We ran transition-state theory on HSE06-D3(BJ)//r²SCAN+rVV10 with a ωB97M-V cluster correction on the etch step (*Ge)Ge(OH)3 + H2O(g) + NH3(g) → *GeH + Ge(OH)4(g) + NH3(g) (H2O breaking the last Ge-Ge back bond, with NH3 as the proton's relay; once the site has reacted with 2 H2O) on H-covered Ge(110) with one adatom bound to each topmost Ge (1.36 nm² cell) (remark: r2SCAN+rVV10 missed its lab check on barriers; this method's largest rise lies between other states) and found that its log base 10 of the per-second reaction rate constant of the adsorbed species at 25 °C is -2.8, its log base 10 of the per-second reaction rate constant of the adsorbed species at 250 °C is 3.6 and its log base 10 of the per-second reaction rate constant of the adsorbed species at 600 °C is 7.1.
We ran transition-state theory on rev-vdW-DF2//r²SCAN+rVV10 on the reaction Si(SiH3)4(g) → Si(SiH3)3* + SiH3* (dissociative adsorption) at neighbouring atoms of two dimers in one row (bare Si and bare Si) on otherwise H-covered Si(001)-2×1 (2.36 nm² cell) (remark: r2SCAN+rVV10 missed its lab check on barriers; a lower path may exist) and found that its log10[k(400 °C)/s⁻¹], starting from the adsorbed state is 9.2, its log10[k(600 °C)/s⁻¹], starting from the adsorbed state is 10.0, its log10[k(800 °C)/s⁻¹], starting from the adsorbed state is 10.5 and its log10[k(1000 °C)/s⁻¹], starting from the adsorbed state is 10.8.
We ran transition-state theory on rev-vdW-DF2//r²SCAN+rVV10 on the reaction O-H* + SiH3(NiPr2) → O-SiH3* + HNiPr2 (first ligand exchange) on (0001) face of 4H-SiC with one OH bound to each top Si atom (0.98 nm² cell) (remark: r2SCAN+rVV10 missed its lab check on barriers; a higher saddle may lie on the way; a lower path may exist; on the hexagonally stacked one of this polytype's two terraces) and found that its log10[k(100 °C)/s⁻¹], starting from the adsorbed state is 5.4, its log10[k(200 °C)/s⁻¹], starting from the adsorbed state is 6.9, its log10[k(300 °C)/s⁻¹], starting from the adsorbed state is 7.8 and its log10[k(400 °C)/s⁻¹], starting from the adsorbed state is 8.5.
We ran transition-state theory on RPBE//r²SCAN+rVV10 on the etch step (*CH2)2(*O)SiF + HF(g) + NH3(g) → (*CH2)2SiF2 + *OH + NH3(g) (HF breaking the Si-O back bond, with NH3 as the proton's relay; CH2 in place of two of the site's O neighbours) on α-cristobalite SiO$_{2}$(101) at a single-silanol coverage of 4.9 groups/nm² (1.63 nm² cell) (remark: r2SCAN+rVV10 missed its lab check on barriers) and found that its log base 10 of the per-second reaction rate constant of the adsorbed species at 25 °C is -25.9, its log base 10 of the per-second reaction rate constant of the adsorbed species at 250 °C is -10.3 and its log base 10 of the per-second reaction rate constant of the adsorbed species at 600 °C is -2.1.
When the reaction N-Ti(NMe2)3* + NH3 + NH3 → N-Ti(NH2)(NMe2)2* + HNMe2 + NH3 (co-reactant's ligand exchange; following N-H* + Ti(NMe2)4 → N-Ti(NMe2)3* + HNMe2; the grafted Ti is bonded to one NH of the surface) on β-Si$_{3}$N$_{4}$(0001) with NH$_{2}$ at 6.0 × 10¹⁴ cm⁻² and NH at 6.0 × 10¹⁴ cm⁻² (1.50 nm² cell) is calculated with transition-state theory on HSE06-D3(BJ)//r²SCAN+rVV10 with a CCSD(T) cluster correction (remark: r2SCAN+rVV10 missed its lab check on barriers), the base-10 log of the elementary-step rate constant, in s⁻¹, from the adsorbed initial state at 100 °C is -0.6, the base-10 log of the elementary-step rate constant, in s⁻¹, from the adsorbed initial state at 200 °C is 1.9, the base-10 log of the elementary-step rate constant, in s⁻¹, from the adsorbed initial state at 300 °C is 3.5 and the base-10 log of the elementary-step rate constant, in s⁻¹, from the adsorbed initial state at 400 °C is 4.6.
We ran transition-state theory on r²SCAN+rVV10 on the reaction PH3(g) → PH2* + H* (dissociative adsorption; PH2 goes to the Ga atom and H to the N atom) at two top atoms that face each other across a trough (bare Ga and bare N) on unpassivated clean GaN(10-10) surface (1.32 nm² cell) (remark: this method missed its lab check on barriers) and found that its log10[k(700 °C)/s⁻¹], starting from the adsorbed state is 11.9, its log10[k(900 °C)/s⁻¹], starting from the adsorbed state is 12.1 and its log10[k(1100 °C)/s⁻¹], starting from the adsorbed state is 12.2.
We ran transition-state theory on r²SCAN+rVV10 on the reaction O-GaCl2* + H2O → O-GaCl(OH)* + HCl (co-reactant's ligand exchange; following O-H* + GaCl3 → O-GaCl2* + HCl; the grafted Ga is bonded to one O and two OH of the surface) on hydroxylated beta-Ga$_{2}$O$_{3}$ (010) surface with 5.8 terminal and 5.8 bridging OH groups per square nanometre (1.37 nm² cell) (remark: this method missed its lab check on barriers; the barrier may be largely the molecule's release from another site; the saddle may be that of another motion) and found that its log10[k(400 °C)/s⁻¹], starting from the adsorbed state is 2.9.
We ran transition-state theory on HSE06-D3(BJ)//r²SCAN+rVV10 on the etch step (*N)(*O)2Si(OH) + H2O(g) + H2O(g) → (*O)2Si(OH)2 + *NH + H2O(g) (H2O breaking the Si-N back bond, with a second H2O as the proton's relay) on a-Si$_{2}$N$_{2}$O (1.7 NH$_{2}$ nm⁻², 3.4 OH nm⁻², 3.4 NH nm⁻²) (at the Si that starts bonded to O at 1.62, O at 1.63, O at 1.63 and N at 1.71 Å, whose 1.71 Å bond breaks, 1.18 nm² cell) (remark: r2SCAN+rVV10 missed its lab check on barriers; a higher saddle may lie on the way; a lower path may exist; its edge-sharing tetrahedra may be unusually reactive; one patch of a glass that a learned potential made; one site of one small amorphous model; the surface is metastable, as it has a lower form) and found that its log base 10 of the per-second reaction rate constant of the adsorbed species at 25 °C is -20.2, its log base 10 of the per-second reaction rate constant of the adsorbed species at 250 °C is -6.8 and its log base 10 of the per-second reaction rate constant of the adsorbed species at 600 °C is 0.3.
When the reaction H* + H* → H2(g) (recombinative desorption) at two bonded surface atoms (Ga-H and Sb-H) on otherwise clean GaAs(110) surface (1.35 nm² cell) is calculated with transition-state theory on RPBE//r²SCAN+rVV10 (remark: r2SCAN+rVV10 missed its lab check on barriers), the log10 of the rate constant in s⁻¹ at 400 °C is 6.2, the log10 of the rate constant in s⁻¹ at 550 °C is 7.4 and the log10 of the rate constant in s⁻¹ at 700 °C is 8.3.
When the reaction O-H* + O-AlH2(NEtMe2)* → (O)2AlH(NEtMe2)* + H2 (later ligand exchange; following O-H* + AlH3(NEtMe2) → O-AlH2(NEtMe2)* + H2; the grafted Al is bonded to one O and one OH of the surface) on hydroxylated α-Al$_{2}$O$_{3}$(0001) (15.3 bridging OH nm⁻²) (1.37 nm² cell) is calculated with transition-state theory on RPBE//r²SCAN+rVV10 (remark: r2SCAN+rVV10 missed its lab check on barriers), the log₁₀(k/s⁻¹) for barrier crossing at 100 °C is 5.2, the log₁₀(k/s⁻¹) for barrier crossing at 200 °C is 6.8, the log₁₀(k/s⁻¹) for barrier crossing at 300 °C is 7.9 and the log₁₀(k/s⁻¹) for barrier crossing at 400 °C is 8.7.
We ran transition-state theory on ωB97M-V//r²SCAN+rVV10 on the reaction NH2* → NH* + H* (decomposition of an adsorbed fragment; the group's H moves to a surface C atom that is bonded to its site) at the two atoms of one dimer (C-NH2 and bare C) on otherwise H-passivated diamond(001)-2×1 (1.01 nm² cell) (remark: r2SCAN+rVV10 missed its lab check on barriers) and found that its base-10 logarithm of the rate constant (s⁻¹) at 700 °C, with the start of the path as the reference state is 5.0, its base-10 logarithm of the rate constant (s⁻¹) at 900 °C, with the start of the path as the reference state is 6.4 and its base-10 logarithm of the rate constant (s⁻¹) at 1100 °C, with the start of the path as the reference state is 7.4.
We ran transition-state theory on rev-vdW-DF2//r²SCAN+rVV10 on the reaction HfCl4 → HfCl3* + Cl* (dissociative adsorption) on bare amorphous HfO2 (1.19 nm² cell) (remark: r2SCAN+rVV10 missed its lab check on barriers; a higher saddle may lie on the way; a lower path may exist; one patch of a glass that a learned potential made) and found that its base-10 log of the elementary-step rate constant, in s⁻¹, from the adsorbed initial state at 100 °C is -2.7, its base-10 log of the elementary-step rate constant, in s⁻¹, from the adsorbed initial state at 200 °C is 0.5, its base-10 log of the elementary-step rate constant, in s⁻¹, from the adsorbed initial state at 300 °C is 2.6 and its base-10 log of the elementary-step rate constant, in s⁻¹, from the adsorbed initial state at 400 °C is 4.1.
We ran transition-state theory on RPBE//r²SCAN+rVV10 on the etch step *AsH2 + *AsH → *As + AsH3(g) (AsH3 forming from AsH2 and a neighbouring AsH; once the site has reacted with 3 HBr) on bare (110) surface of In$_{0.5}$Ga$_{0.5}$As (1.46 nm² cell) (remark: not checked against measurements; a higher saddle may lie on the way; the alloy is an ordered stand-in; the initial surface may have a lower form) and found that its log10(k/s⁻¹) for barrier crossing at 25 °C is -11.8, its log10(k/s⁻¹) for barrier crossing at 250 °C is -0.8 and its log10(k/s⁻¹) for barrier crossing at 600 °C is 5.1.
We ran transition-state theory on rev-vdW-DF2//r²SCAN+rVV10 on the reaction O-H* + O-GaEt2* → (O)2GaEt* + C2H6 (later ligand exchange; following O-H* + GaEt3 → O-GaEt2* + C2H6; the grafted Ga is bonded to one O and one OH of the surface) on hydroxylated rutile SnO$_{2}$ (110) surface with terminal and bridging OH densities of 4.7 and 4.7 nm⁻² respectively (1.29 nm² cell) (remark: r2SCAN+rVV10 missed its lab check on barriers; a lower path may exist; other bonds change too; sensitive to the slab's thickness) and found that its log10 of the rate constant in s⁻¹ at 100 °C is -2.3, its log10 of the rate constant in s⁻¹ at 200 °C is 0.8, its log10 of the rate constant in s⁻¹ at 300 °C is 2.7 and its log10 of the rate constant in s⁻¹ at 400 °C is 4.1.
When the reaction S-H* + Si2Cl6 → S-Si(SiCl3)Cl2* + HCl (first ligand exchange; SiCl3 = trichlorosilyl) on zinc-blende ZnS(110) with 1 ML of H$_{2}$S (one per surface Zn), one third dissociated to SH + H (1.22 nm² cell) is calculated with transition-state theory on HSE06-D3(BJ)//r²SCAN+rVV10 (remark: r2SCAN+rVV10 missed its lab check on barriers; the reference surface relaxed to a lower form), the log10[k(300 °C)/s⁻¹], starting from the adsorbed state is 6.3 and the log10[k(400 °C)/s⁻¹], starting from the adsorbed state is 7.1.
We ran transition-state theory on ωB97M-V//r²SCAN+rVV10 on the reaction H2S → SH* + H* (dissociative adsorption) on clean rutile TiO$_{2}$(110) (1.15 nm² cell) (remark: r2SCAN+rVV10 missed its lab check on barriers; sensitive to the slab's thickness) and found that its log10[k(100 °C)/s⁻¹], starting from the adsorbed state is 9.2, its log10[k(200 °C)/s⁻¹], starting from the adsorbed state is 9.8, its log10[k(300 °C)/s⁻¹], starting from the adsorbed state is 10.2 and its log10[k(400 °C)/s⁻¹], starting from the adsorbed state is 10.5.